Simulation summary

[HSE06+D3(BJ)] trigonal W2Re2S5Te3 in P3m1, trigonal, +1% (0001) biaxial strain: density of electronic states g(E) within roughly 0.4 eV on either side of the Fermi level = 0.290 states/eV per atom
[MS0] trigonal As2WTe3 in P-3m1, trigonal: density of electronic states g(E) within roughly 0.4 eV on either side of the Fermi level = 0.517 states/eV per atom